Crystal	Symmetry	Case	Functional	Remark	Result
orthorhombic Ni5Si (010) surface	No. 65	10.2 Å thick layer	DFT-PBEsol	-	mean distance to the nearest neighbour 2.386 Å; distance between the film's outermost nuclei 8.350 Å; shortest distance between two atoms 2.366 Å
Y2PdAg	Fm-3m	Pb substituting for Ag, 25% Pb	hybrid DFT (HSE06)	-	density of states within about 0.4 eV of the Fermi level 0.551 states/eV per atom
monoclinic BiIn3Sb2Te9	No. 8	-	BEEF-vdW	doubtful: it includes the strain energy of another functional's geometry	energy of formation -0.2 eV/atom
Ti8Ge4AlSnPb2	C2/m	-	HSE12	doubtful: it relaxed to a cell whose proportions differ from the given one's by over 8%	calculated band gap 0.0 eV
monoclinic Sn5Ge9Si2	No. 8	-	hybrid DFT (HSE06)	-	density of states within about 0.4 eV of the Fermi level 0.050 states/eV per atom
In4AlAs3Sb2	Cm	(010) surface, 4.4 Å film	DFT (LDA)	doubtful: it includes the strain energy of another functional's geometry	surface energy 0.5 J/m2
orthorhombic HgS	No. 62	-	PET-OMat-S+D3(BJ) (machine-learned potential)	-	shear modulus (Hill average) 11.33 GPa; Young's modulus (Hill average) 29.03 GPa; Poisson's ratio (Hill average) 0.281
monoclinic MgCd3Te4 (010) surface	No. 8	9.2 Å thick layer	hybrid DFT (HSE06)	-	electron affinity 3.4 eV